Computed values

We ran r2SCAN-D4//ωB97X-D3(BJ) on gaseous ZnCl(NEt2) (name: chloro(diethylamido)zinc) (remark: not checked against measurements) and found that its vertical ionization potential is 7.67 eV, its adiabatic ionization energy (AIE) is 7.49 eV, its adiabatic electron affinity (AEA) is 0.51 eV and its vertical photodetachment energy of the anion is 1.86 eV.

When gaseous dioxane (name: 1,4-dioxane) is calculated with ωB97M-V//ωB97X-D3(BJ), the vertical ionization potential is 9.32 eV and the adiabatic ionization energy (AIE) is 8.91 eV.

We ran CCSD(T)//ωB97X-D3(BJ) on gaseous SiCp (name: (cyclopentadienyl)silicon) (remark: not checked against measurements) and found that its vertical ionization potential is 5.91 eV and its adiabatic ionization energy (AIE) is 4.95 eV.

We ran ωB97M-V//ωB97X-D3(BJ) on gaseous HfCl (name: hafnium monochloride) (remark: not checked against measurements; includes a large, rough spin-orbit shift; spin-contaminated) and found that its vertical ionization potential is 7.12 eV and its adiabatic ionization energy (AIE) is 6.98 eV.

When gaseous GeF2Br2 (name: dibromodifluorogermane) is calculated with CCSD(T)//ωB97X-D3(BJ), the vertical ionization potential is 11.62 eV.

When gaseous HfH2Cl2 (name: dichlorodihydridohafnium) is calculated with ωB97M-V//ωB97X-D3(BJ) (remark: not checked against measurements), the vertical ionization potential is 11.29 eV, the IP_ad (cation rearranges during geometry optimization) is 9.21 eV, the vertical first electron affinity is 0.68 eV, the adiabatic electron affinity (AEA) is 0.89 eV and the vertical photodetachment energy of the anion is 1.48 eV.

We ran PBE0-D3(BJ)//ωB97X-D3(BJ) on gaseous Ni(acac) (name: (acetylacetonato)nickel) (remark: not checked against measurements) and found that its vertical ionization potential is 7.25 eV, its adiabatic ionization energy (AIE) is 7.14 eV, its vertical first electron affinity is 0.25 eV, its adiabatic electron affinity (AEA) is 0.36 eV and its vertical photodetachment energy of the anion is 0.63 eV.

We ran B2GP-PLYP-D3(BJ)//ωB97X-D3(BJ) on gaseous Rh(NH2)(chd) (name: amido(1,3-cyclohexadiene)rhodium) (remark: not checked against measurements) and found that its vertical ionization potential is 7.60 eV, its adiabatic ionization energy (AIE) is 7.24 eV, its adiabatic electron affinity (AEA) is 0.15 eV and its vertical photodetachment energy of the anion is 0.62 eV.